Carbon replacing oxygen in magnesium selenate [No. 62] (defect on 8d at 0.12, 0.05, 0.33, atomic chemical potentials from the phases the material would decompose to) was studied in r2SCAN with HSE06 band edges, where its formation energy with Fermi level at valence band top (charge +3) equals 0.20 eV.
Within r2SCAN, SrRuIrO6 [No. 149] is found to have a theoretical band gap with spin-orbit coupling of 0.14 eV.
Within r2SCAN, YHg2 [No. 191] is found to have a field gradient Vzz (Hg) of 32.9 ×10²¹ V/m², a field gradient's asymmetry (Hg) of 0.00, a quadrupole coupling size (Hg) of 308 MHz and a highest NQR line (Hg) of 154 MHz.
Positive charge carriers (holes) in GeAsSe [No. 12] was studied in HSE06 + spin-orbit coupling, where its Seebeck coefficient at 900 K (doping 1e+18 per cm³) equals 573 μV/K, its Seebeck coefficient at 900 K (doping 1e+19 per cm³) equals 458 μV/K, its Seebeck coefficient at 900 K (doping 1e+20 per cm³) equals 265 μV/K and its Seebeck coefficient at 900 K (doping 1e+21 per cm³) equals 98 μV/K.
Within r2SCAN with HSE06 band edges, a titanium vacancy in TiSnO4 [No. 109] is found to have a unpaired electrons (charge +4) of 2.
Within r2SCAN+U, NaFe(SO4)2 [C2/m] (at 300 K) is found to have a lattice thermal conductivity (a) of 1.8 W/(m K), a lattice thermal conductivity (b) of 3.3 W/(m K) and a lattice thermal conductivity (c) of 1.2 W/(m K).
Within r2SCAN, amorphous Sb15Te75Se10 is found to have a static dielectric constant of 36.205.
Within r2SCAN with HSE06 band edges, lead replacing bismuth in Bi10O12(SeO4)3 [No. 5] (Wyckoff 4c, x = 0.24, y = 0.5, z = 0.82, at equilibrium with the competing phases the host would decompose into) (remark: further charges may be stable) is found to have a formation energy with Fermi level in mid gap of -0.01 eV.